Al-for-Hf substitution at a (011)-plane 90° domain wall with head-to-tail polarization in the Pca2_1 phase of HfO<sub>2</sub>, twin operation (a,c,b) swapping the b and c axes, q = -1, defect position (0.5, 0.5, 0) in the non-polar parent cell, wall area per defect 74 Å² | HSE06 on r2SCAN+rVV10 geometries (remark: not checked against measurements; the two domains differ here, though by symmetry they shouldn't; the periodic cell distorts the wall's potential step; uncorrected for its images' field, which can attract the wall) | absolute value of the defect energy difference between the two domains 0.042 eV
Hf substituting for Zr at the 180° domain wall on (100) in ferroelectric orthorhombic (Pca2_1) ZrO<sub>2</sub>, unflipped tetragonal distortion, zero polar-layer shift across the wall, q = 0, defect at x = 0, y = 0, z = 0 of the nonpolar parent cell, areal density 1/(51 Å²) on the wall | r2SCAN on r2SCAN+rVV10 geometries (remark: not checked against measurements) | absolute value of the defect energy difference between the two domains 0.000 eV
polar orthorhombic Pca2₁ Hf<sub>0.5</sub>Zr<sub>0.5</sub>O<sub>2</sub> with Y on an Hf site paired with a vacant O site at the 180° domain wall on (100), polar layers in register with no change of tetragonal pattern, alternating cation planes normal to c, complex with q = +1 at (0, 0, 0) and (0.25, -0.25, 0.25) referred to the non-polar parent cell, O site in 3-fold coordination, domain boundary area of 51 Å² per complex | LDA on r2SCAN+rVV10 geometries (remark: not checked against measurements; the defect changes its form as the wall passes; uncorrected for its images' field, which can attract the wall) | absolute value of the defect energy difference between the two domains 0.171 eV
V_O at the 180° (010) DW in polar o-phase HfO<sub>2</sub> (Pca2_1), with the tetragonal pattern kept and the polar layers in register, at -1% biaxial strain across the polar axis, charge +2, defect at (0.25, 0.75, 0.25) of the non-polar parent's cell, 3-fold O site, one defect per 53 Å² of wall | r2SCAN+rVV10 (remark: not checked against measurements; uncorrected for its images' field, which can attract the wall) | absolute value of the defect energy difference between the two domains 0.021 eV
La in place of Hf paired with a vacancy of O at the 180° domain wall on (010) in polar orthorhombic (Pca21) HfO2, with the tetragonal pattern reversed and the polar layers in register, which is locally Pbca, charge +1, defect at (0, 0, 0) and (0.25, -0.25, 0.25) of the non-polar parent's cell, 3-fold O site, one defect per 53 Å² of wall | PBEsol on r2SCAN+rVV10 geometries (remark: not checked against measurements; the defect's form is only metastable; uncorrected for its images' field, which can attract the wall) | absolute value of the defect energy difference between the two domains 0.286 eV
Y in place of Hf paired with a vacancy of O at the 180° domain wall on (100) in polar orthorhombic (Pca21) HfO2, with the tetragonal pattern reversed and the polar layers in register, charge +1, defect at (0, 0, 0) and (0.25, -0.25, 0.25) of the non-polar parent's cell, 3-fold O site, one defect per 51 Å² of wall | r2SCAN+rVV10 (remark: not checked against measurements; the defect changes its form as the wall passes; uncorrected for its images' field, which can attract the wall) | absolute value of the defect energy difference between the two domains 0.014 eV